KCo7AlAs24 (space group R3, no. 146), H in an interstitial position
functional: DFT-r2SCAN
Eb of one added H atom: -0.99 eV
V(host + one H atom) − V(host): 5.0 Å^3
change in total cell magnetisation on addition of one hydrogen atom: 1.04 μB

Rh15IrAs8 (space group P-42m, no. 111)
functional: DFT-r2SCAN
shear modulus: 81 GPa
E-modulus: 216 GPa

BaMg2Si2 (112) surface (space group I4/mmm, no. 139)
functional: DFT-r2SCAN
work function: 3.63 eV

BaCa11Si4Se10 (space group P2_1/m, no. 11), neutral vacancy on the Se sublattice, selenium chemical potential at its upper limit
functional: DFT-r2SCAN
E_f: 4.47 eV

Dy2W3O12 (space group R-3c), interstitial Cu
functional: r²SCAN, against HSE06's band edges
remark: 4f levels left out
donor transition level below the conduction band minimum: 1.03 eV
acceptor level above the VBM: 5.29 eV
distance of the deepest charge transition level from the closer band edge: 1.43 eV

Tb4TaAl12 (space group Im-3m, no. 229)
functional: DFT-r2SCAN
remark: 4f moments left out
magnetization M: 0.00 μ_B/atom

Ti13Ir8Sn3O3 (10-14) surface (space group R-3m, no. 166)
functional: DFT-r2SCAN
surface energy σ: 1.82 J/m²

V (vanadium) (space group Im-3m, no. 229), (110)-oriented surface
functional: DFT-r2SCAN
work function: 4.87 eV
experimental value: V (Im-3m): work function 4.11 eV (approximate, photoelectric threshold)

K6Si2H5S4F (space group P2_1, no. 4)
functional: DFT-HSE06
magnetization M: 0.00 μ_B/atom

Mn6In2O9 (space group P-31m)
functional: DFT-r2SCAN
max. atomic moment: 4.10 μB
magnetisation μ0M: 0.00 T
energetic preference for ferromagnetism over the lowest-lying alternative ordering: -78 meV per magnetic atom

scheelite scandium vanadate, ion: H, by: interstitial, directions: 1
functional: r²SCAN (on a learned potential's structures, which DFT didn't relax again where its forces were small, with any size correction from that potential's own relaxations)
diffusion barrier of interstitial hydrogen along the most favourable path: 0.49 eV

Ta6WN7 (41-50) surface (space group P-6, no. 174)
functional: DFT-r2SCAN
surface energy σ: 3.10 J/m²

Sc3Ag2Zn2 (100) surface (space group Immm, no. 71)
functional: DFT-r2SCAN
work function: 3.43 eV

NiPd7 (111) surface (space group Fm-3m, no. 225)
functional: DFT-r2SCAN
surface energy σ: 1.54 J/m²

LiCa2InSi2 (space group Pnma)
functional: DFT-r2SCAN
density: 3.25 g/cm³
formation energy with respect to competing phases: 6 meV atom⁻¹
cohesive energy Ec: 3.45 eV/atom

Ca3Sn2Se2S3 (110) surface (space group I4/mmm, no. 139)
functional: r²SCAN+rVV10
surface energy σ: 0.46 J/m²